Compound; Symmetry; Case; Method; Largest shift of a host atom [Å]
YPtSi; Pnma; neutral yttrium self-interstitial (Yᵢ), 24-atom cell; r²SCAN; 0.688
Ta4V2C3; P3m1; neutral O interstitial, 36-atom cell; r²SCAN; 0.105
IrRh₈; I4/mmm; neutral oxygen at an interstitial site (Oᵢ), 27-atom cell; r²SCAN; 0.237
BaCu₂GaS₄; I4̄2m; neutral carbon at an interstitial site (Cᵢ), 32-atom cell; r²SCAN; 0.779
TiSn₃S₇Se; R3m; neutral selenium self-interstitial (Seᵢ), 24-atom cell; r²SCAN; 2.368
ordered Sr₄.₅Ca₀.₅Si₃; C2/m; neutral silicon self-interstitial (Siᵢ), 32-atom cell; PBEsol; 1.071
Sc₅As₃; P6₃/mcm; neutral arsenic self-interstitial (Asᵢ), 32-atom cell; r²SCAN; 0.129
ordered Hf₀.₅Zr₀.₅C; P3̄m1; neutral zirconium self-interstitial (Zrᵢ), 36-atom cell; r²SCAN; 0.539
V₃C; Pmmn; neutral carbon self-interstitial (Cᵢ), 32-atom cell; r²SCAN; 0.287
Na₂Te₃Mo₃O₁₆; C2; neutral sodium self-interstitial (Naᵢ), 24-atom cell; HSE06; 0.817
TiNb₂; I4/mmm; neutral antisite niobium on the titanium sublattice (Nb_Ti), 27-atom cell; r²SCAN; 0.071
W₃B; Cmcm; neutral hydrogen at an interstitial site (Hᵢ), 24-atom cell; r²SCAN; 0.072
NiNb2S6; C2/m; neutral S interstitial, 27-atom cell; r²SCAN+rVV10; 0.159
BaSrBiSbO₆; R3; neutral lithium at an interstitial site (Liᵢ), 30-atom cell; r²SCAN; 0.774
Ba₂Ir₃O₈; C2/m; neutral missing oxygen atom (V_O) (site 2 of 3), 26-atom cell; r²SCAN; 0.141
Ca₅MgZn₂; Fmmm; neutral zinc self-interstitial (Znᵢ), 32-atom cell; r²SCAN; 0.634
YPtAs; P63/mmc; neutral As interstitial, 36-atom cell; r²SCAN; 0.791
RbLiPbCl6; P312; neutral Cl interstitial, 27-atom cell; r²SCAN; 2.109
Ca₂Zn₃InGa₄; P4̄m2; neutral hydrogen at an interstitial site (Hᵢ), 30-atom cell; r²SCAN; 0.185
zhangpeishanite (BaFCl); -; neutral barium self-interstitial (Baᵢ), 24-atom cell; r²SCAN; 2.139
La₂RuIrP₂O₂; P4̄m2; neutral nitrogen at an interstitial site (Nᵢ), 32-atom cell; r²SCAN; 0.158
SrPtAl₂; R3̄m; neutral boron at an interstitial site (Bᵢ), 32-atom cell; r²SCAN; 0.841
La12AlSn3; P4/mmm; neutral Ne interstitial, 32-atom cell; r²SCAN; 1.089
HfPd9Bi2; P4/mmm; neutral N interstitial, 24-atom cell; r²SCAN; 0.248